With DFT-HSE06, we obtain for N on O's site next to Ti on Hf's site in monoclinic HfO2 in P21/c a magnetic moment (q = +3) of 0 Bohr magnetons, a magnetic moment (q = +2) of 1 Bohr magnetons, a magnetic moment (q = -1) of 0 Bohr magnetons, a magnetic moment (q = -2) of 1 Bohr magnetons and a magnetic moment (q = -3) of 2 Bohr magnetons.

With DFT-HSE06, we obtain for a B–Fe defect pair (B_Ga–Fe_Ga) in GaN a magnetic moment (q = +1) of 4 Bohr magnetons, a magnetic moment (q = 0) of 5 Bohr magnetons and a magnetic moment (q = -1) of 4 Bohr magnetons.

With DFT-HSE06, we obtain for C on Al's site next to Ca on Al's site in α-Al2O3 in R-3c (remark: the host may rearrange around C_Al–Ca_Al(+2)) a magnetic moment (q = +2) of 2 Bohr magnetons.

Calculations on a N–Ti defect pair (N_O–Ti_Ga) in β-Ga2O3 in C2/m, no. 12 with DFT-HSE06 (remark: N_O–Ti_Ga(+5) may not be converged; the host may rearrange around N_O–Ti_Ga(+5)) yield a magnetic moment (q = +5) of 1 Bohr magnetons.

Calculations on a C–O defect pair (C_Si–O_i) in 4H-SiC in P63mc, no. 186 with DFT-HSE06 (remark: C_Si–O_i(+3) can rearrange into a lower defect; the host may rearrange around C_Si–O_i(+3); C_Si–O_i can rearrange into a lower defect) yield a magnetic moment (q = +3) of 1 Bohr magnetons.

Calculations on a B–Ga defect pair (B_Si–Ga_Si) in Si with DFT-HSE06 yield a magnetic moment (q = -1) of 1 Bohr magnetons and a magnetic moment (q = -2) of 0 Bohr magnetons.

With DFT-HSE06, we obtain for As on Si's site next to S on O's site in alpha-quartz SiO2 in P3221 a magnetic moment (q = +1) of 0 Bohr magnetons, a magnetic moment (q = 0) of 1 Bohr magnetons and a magnetic moment (q = -1) of 0 Bohr magnetons.

Calculations on N on O's site next to Ti on Zr's site in monoclinic ZrO2 in P21/c with DFT-HSE06 (remark: N_O–Ti_Zr(+5) may not be converged) yield a magnetic moment (q = +5) of 0 Bohr magnetons.